{"formula": "Hf4MnBi2", "sg": "I4/mcm", "xc": "r2SCAN+rVV10", "density [g cm⁻³]": 12.44, "formation energy with respect to competing phases [meV atom⁻¹]": -84, "cohesive energy [eV per atom]": 5.37, "N(EF) [per eV per atom]": 0.50}
{"formula": "cubic MnPd7(111)", "sg": "Fm-3m, cubic", "xc": "r2SCAN", "r2SCAN-calculated adsorption energy E_ads for CO [eV]": -2.022}
{"formula": "FeB-type HfB", "sg": "Pnma", "case": "(211) surface", "xc": "r2SCAN", "γ_surf [J m⁻²]": 2.74}
{"formula": "hexagonal Cs3Te2S", "sg": "P-62m, hexagonal", "xc": "r2SCAN+rVV10", "density [g cm⁻³]": 3.99, "formation energy with respect to competing phases [meV atom⁻¹]": 41, "cohesive energy [eV per atom]": 2.82}
{"formula": "triclinic Pm15SbSe8O48", "sg": "P1, triclinic", "xc": "DD-RSH-CAM", "remark": "4f levels left out", "calculated VBM–CBM gap [eV]": 5.29}
{"formula": "monoclinic Zn16Se15Br", "sg": "Cm, monoclinic", "xc": "r2SCANh", "calculated VBM–CBM gap [eV]": 0.00}
{"formula": "orthorhombic MgSn2O5", "sg": "Cmcm, orthorhombic", "xc": "HSE06", "ΔHf [eV per atom]": -1.93}
{"formula": "orthorhombic LaCoAl4", "sg": "Pmma, orthorhombic", "case": "compare: mixture", "xc": "PBEsol", "GGA-PBEsol bandgap Eg [eV]": 0.00}
{"formula": "Fe4CoAl2", "sg": "R-3m", "case": "(11-20) surface", "xc": "RPBE", "adsorption energy of COOH calculated with the RPBE functional [eV]": -0.89, "adsorption energy of HCOO calculated with the RPBE functional [eV]": -1.40, "ΔE_COOH* − ΔE_HCOO* calculated with RPBE [eV]": 0.515}
{"formula": "antiperovskite Co3GaN", "xc": "r2SCAN", "mean atomic volume [Å^3/atom]": 10.3}
{"formula": "tetragonal In2GaAs3", "sg": "I-4m2, tetragonal", "xc": "r2SCAN+rVV10", "density [g cm⁻³]": 5.54, "formation energy with respect to competing phases [meV atom⁻¹]": 21, "cohesive energy [eV per atom]": 3.28}
{"formula": "SrYCuS3", "sg": "Pnma", "xc": "HSE06", "ΔHf [eV per atom]": -1.90}